DFT (r2SCAN) run on KTe (Pbam) (remark: doubtful) finished: static dielectric constant κ = 11.2
DFT-PBEsol run on CdPb3Se4 (Pm-3m) finished: calculated VBM–CBM gap = 0.00 eV